DFT results

At the one-shot HSE06 on r2SCAN+rVV10 orbitals and geometries level, a free-standing (211) film of 5 cation layers cut from antipolar orthorhombic (Pbca) Hf0.5Zr0.5O2 (indexed on a 10.0 × 5.2 × 5.1 Å cell, Hf and Zr in alternate planes, bare) (remark: not checked against measurements; the k-mesh can miss a band edge) shows an electron affinity χ referenced to the bulk CBM on the side with the higher vacuum level of 2.57 eV and a bulk-based EA of the surface with the lower E_vac of 2.52 eV.

According to HSE06 on r2SCAN geometries, an O atom (bonded to 3 In and 1 Ga; 3.05 Å from the defect) at an O vacancy holding one H (charge -1; as H on metal; the missing O was bonded to 1 In and 3 Zn; nearest metals In at 1.4 Å, Zn at 2.2 Å, Zn at 2.4 Å, Zn at 3.0 Å and In at 3.2 Å) in amorphous InGaZnO₄ (remark: such values missed their lab check; a learned potential made the glass; metals trap two of the electrons, and in HSE06 such forms are almost never as stable as charge +1; includes a lasting rearrangement of the glass) has a ¹⁷O QCC (C_Q) of -2.73 MHz.

According to r2SCAN+rVV10, amorphous TiSi2O6 (over 5 cells of 108 atoms) (remark: a learned potential made the glass) has a density of 2.49 g/cm³.

According to r2SCAN meta-GGA, the recoil ejection of Cu from the surface of initially adsorbate-free Cu(111) slab with F added at an areal density of 1.5 nm⁻² (kick along the outward normal to the Cu atom, which has 9 Cu-Cu and 1 Cu-F bonds to the surface and lies 1.40 Å below the highest atom, 0.66 nm² cell at 0 K) (remark: this method missed its lab check on differences between elements' cohesive energies) has an unrelaxed removal energy of neutral Cu (all atoms fixed) of 4.58 eV.

At the r2SCAN meta-GGA level, the complex formed by a C interstitial and a Ti substitutional on Si (Cᵢ–Ti_Si) in 4H-SiC (4H polytype, charge +2, Cs symmetry, local vibrational mode: the highest of 2, mainly a stretch of C-C) shows a fraction of the mode's kinetic energy on one C atom 1.27 Å from the defect C atom of 0.53, a mode kinetic energy fraction on the defect C of 0.47 and a vibration angle of the defect's C atom with respect to the c-axis of 60 °.

According to optB88-vdW//rev-vdW-DF2, the reaction Ru(PhEt)(chd)* → Ru(cyclo[CH2CHCHCHCHCH])(PhEt)* + H* on Ru(10-15) (PhEt: ethylbenzene, chd: 1,3-cyclohexadiene) (remark: this method puts whole depositions too far uphill; a bond is so stretched that an adsorbate may be little more than its pieces) has a reaction energy with each species adsorbed separately of -0.32 eV.

According to transition-state theory on ωB97M-V//r2SCAN+rVV10, Mo(CO)6 adsorbed on a full inhibitor layer of methanesulfonic acid (bound by MeSO3H + OH* → CH3SO3* + H2O; 3.4 per nm²), less one molecule per cell, on amorphous SiO2 with 4.1 OH per nm² (1.45 nm² cell) (remark: not checked against measurements; one patch of a glass that a learned potential made; the slab has a lower form; with estimated vibrations) has an Arrhenius activation energy of molecular desorption at 250 °C of 0.80 eV, a log10[k_des,mol (s⁻¹)] at 150 °C of 6.9, a log10[k_des,mol (s⁻¹)] at 250 °C of 8.8 and a log10[k_des,mol (s⁻¹)] at 350 °C of 10.0.

At the r2SCAN + Landauer transport level, the tin-containing Σ = 3 (110) twist boundary in body-centred cubic Mo (taking the place of molybdenum atoms, 1.19 solute atoms per square nanometre) (remark: this method missed its lab check on pure metals' clean boundaries; may not be converged) shows an increase in resistance-area product over the clean boundary of 0.167 fΩ m², a Sharvin-corrected specific resistance of 0.927 fΩ m², an electron reflection coefficient R (mean) of 51.7 % and a Landauer conductance per unit cross-sectional area of 0.5583 ×10¹⁵ S/m².

According to r2SCAN meta-GGA, an O atom (bonded to 3 Ga; 3.52 Å from the defect) (the higher in coupling of 2 such) at an O vacancy (charge +2; the missing O was bonded to 3 Ga; nearest metals Ga at 1.9 Å, Ga at 2.0 Å, Ga at 2.1 Å, Ga at 2.7 Å and Ga at 2.9 Å) in amorphous Ga₂O₃ (remark: such values missed their lab check; a learned potential made the glass) has a ¹⁷O QCC (C_Q) of 5.83 MHz and an EFG tensor asymmetry of 0.53.

At the r2SCAN meta-GGA level, an In atom (neighbours O at 2.09, 2.12, 2.17, 2.19, 2.35 and 2.46 Å; nearest metal Zn at 2.97 Å; 3.96 Å from the defect) at interstitial H (charge +1; as a hydroxyl; nearest metals Zn at 2.4 Å, Ga at 2.5 Å, Zn at 2.7 Å, Zn at 2.7 Å and Zn at 2.7 Å) in amorphous multicomponent oxide with In, Ga and Zn cations in a mole ratio of 1:1:4 (remark: such values missed their lab check, which had only other elements; a learned potential made the glass; includes a lasting rearrangement of the glass) shows a QCC C_Q for In-115 of 282 MHz and an EFG tensor asymmetry of 0.47.

At the PBEsol ΔSCF on HSE06 geometries level, a Si atom (bonded to 2 O at 1.62 to 1.65 Å and 2 Si at 2.34 to 2.38 Å; 2.3 Å into the Si from the interface) in a stack of SiO2 on Si(001) (model 4) (remark: atoms' shifts narrowly missed their lab check; one small model of the interface; the frozen core made Si's shifts 12% too large in test molecules) shows a core-level shift (CLS) of Si 2p from its mean binding energy at interior sites of the silicon layer of 1.53 eV, an initial-state Si 2p CLS (vs. Si interior average) of 0.89 eV and a Si 2p final-state shift vs. the mean BE inside the Si layer of 0.64 eV.

According to DFT (PBEsol), Ti-doped orthorhombic Pbcn HfO₂ with 37.5% of cation sites doped (fully relaxed, single Hf₂₀Ti₁₂O₆₄ SQS) (remark: not checked against measurements) has a relative energy with respect to the monoclinic phase of 51.0 meV per formula unit.

At the r2SCAN + one-dimensional multiphonon theory with HSE06 coupling level, an Ag interstitial defect (Agᵢ) in β-Si₃N₄ (net spin moment: 1 μB for charge -2, 0 μB for charge -3) (remark: one charge is never the lowest (negative U); the repulsion is overstated; such values missed their lab check badly, and real capture can be far faster) shows a direct MPE electron capture cross section at 300 K (initial charge -2) of 5.8e-22 cm².

At the rev-vdW-DF2 level, the H-transfer step from adsorbed CH₃CCHC to the Ni(111) surface, CH₃CCHC* → CH₂CCHC* + H* (remark: not checked against measurements) shows a reaction energy with each species adsorbed separately of -0.09 eV.

According to r2SCAN+rVV10, hydroxylated bixbyite In₂O₃ (111) surface, bridging OH density 3.4 nm⁻², following replacement of 0.6 OH nm⁻² by Cl (1.78 nm² surface cell) has a VBM of the upper half of the slab vs. vacuum of -6.12 eV and a lowest empty level of the top half of the slab, measured from vacuum of -4.33 eV.

According to HSE06 hybrid DFT, O vacancy with 2 added F atoms near the amorphous SiO₂/amorphous InGaZnO₄ interface (a-InGaZnO₄ side of interface 2, d = 2.2 Å) (remark: one site in one model; shallow levels aren't counted) has a stable defect charge from VBM to CBM of amorphous InGaZnO₄ of 0.00 e.

According to r2SCAN meta-GGA, the coincidence interface of Si-terminated NiSi2(111) with O-terminated α-quartz SiO2(0001) (7:4 coincidence cell, rotation angle 19.1°, SiO₂ strained by 2.4% and 2.4%) (remark: this method missed its lab check; an idealized interface; a lower structure may exist; the partner has distorted; the bare oxygen-rich face may have a lower form) has a Wad of 4.92 J/m² and a work of separation along the original interface plane, each face keeping its interfacial atoms of 5.64 J/m².

According to ωB97X-D3(BJ), gaseous TeO2(OH) (name: hydroxodioxotellurium) has a maximum Hirshfeld spin population on a single terminal O atom bonded to the central Te of 0.90 and a Hirshfeld spin density on the hydroxide ligand of 0.00.

At the rev-vdW-DF2//r2SCAN+rVV10 level, the reaction Ge2H6(g) → Ge2H5* + H* (dissociative adsorption; Ge2H5 goes to the Ge atom and H to the Si atom) at neighbouring atoms of two dimers in one row (bare Si and bare Ge) on bare silicon (001) wafer surface, 2×1 reconstructed (2.36 nm² surface cell) (remark: not checked against measurements) shows an adsorption energy of the reactant before it reacts (negative values mean binding) of -0.65 eV and an energy change on going from the separated reactants to the product of -1.87 eV.

At the r2SCAN-D4//PBE0-D3(BJ) level, the gas-phase reaction W(OEt)6 → W(OH)(OEt)5 + C2H4 (remark: not checked against measurements) shows a molar enthalpy of reaction, Δ_rH_m, at 298 K of 73.4 kJ mol⁻¹.

According to PW6B95-D3(BJ)//ωB97X-D3(BJ), the gas-phase reaction Ru(C2H5)Cp(CO) + SiH3OH → RuH(OSiH3)(C2H5)Cp(CO) (second reactant: a molecular model of a lone silanol, in its smallest model; surface modeled: silica) (remark: not checked against measurements; a species has a lower, rearranged form) has a H(products) − H(reactants) at 298 K of 44.0 kJ mol⁻¹.

At the ωB97X-D3(BJ) level, gaseous IrH2(EtCp)(CO) shows a permanent electric dipole moment (μ) of 3.47 D.

At the HSE06 on r2SCAN geometries level, an O atom (neighbours Ga at 1.83 Å (which has 4 O), Ga at 1.90 Å (3 O), Zn at 1.99 Å (4 O); 3.01 Å from the defect) at an O vacancy (charge 0; the missing O was bonded to 2 Ga and 1 Zn; nearest metals Ga at 1.6 Å, Ga at 1.8 Å, Zn at 2.5 Å, Ga at 3.0 Å and Ga at 3.3 Å) in amorphous gallium zinc oxide with an atomic Ga:Zn ratio of 5:1 (remark: such values missed their lab check; a learned potential made the glass) shows a ¹⁷O QCC (C_Q) of 5.12 MHz and an EFG tensor asymmetry of 0.76.

According to r2SCAN meta-GGA, an In atom (bonded to 5 O; 3.00 Å from the defect) at an O vacancy (charge 0; the missing O was bonded to 1 In and 3 Zn; nearest metals Zn at 1.5 Å, Zn at 1.7 Å, Zn at 1.7 Å, Zn at 2.7 Å and In at 3.0 Å) in amorphous indium zinc oxide with an atomic In:Zn ratio of 1:1 (remark: not checked against measurements; a learned potential made the glass; it may ionize in a larger cell; includes a lasting rearrangement of the glass; with the core hole its sign may differ) has an In 1s binding energy shift without final-state effects, relative to the In average in the defect-free film of 0.11 eV and an In 1s binding energy shift in the initial-state approximation, relative to the same atom without the defect of 0.04 eV.